{"formula": "polar Pca2_1 Hf0.5Zr0.5O2(111) slab between the (0001) faces of two ruthenium electrodes shorted together", "case": "6 cation planes thick, ordered alloy, hcp Ru strained to fit the film, abrupt single-domain model, polarization counted from cubic fluorite, with Al in place of all the outermost cations and 1/2 O removed for each outermost cation at its top interface, polarized away from the top interface, at the interface that the polarization points toward", "xc": "r2SCAN+rVV10", "remark": "not checked against measurements", "interlayer spacing between the last cation layer of the film and the first electrode layer [angstrom]": 2.80, "first-layer buckling of the electrode [angstrom]": 0.16, "Bader charge per unit area of the electrode half nearer the interface [e/nm²]": -0.73, "mean O Bader charge (outermost O sites of the film) [e]": -1.27, "largest outward offset of the film's O from its terminal cation layer [angstrom]": 0.80}
{"formula": "short-circuited MoN(0001)/GaN(0001)/MoN(0001) capacitor with a wurtzite film and N-terminated electrodes", "case": "8 cation planes thick, NiAs-type MoN strained to fit the film, abrupt single-domain model, at the interface that the polarization points away from", "xc": "r2SCAN+rVV10", "remark": "not checked against measurements; an electrode reconstructed", "interlayer spacing between the last cation layer of the film and the first electrode layer [angstrom]": 2.06, "first-layer buckling of the electrode [angstrom]": 0.19, "Bader charge per unit area of the electrode half nearer the interface [e/nm²]": -1.78, "mean N Bader charge (outermost N sites of the film) [e]": -1.02, "largest outward offset of the film's N from its terminal cation layer [angstrom]": 0.65}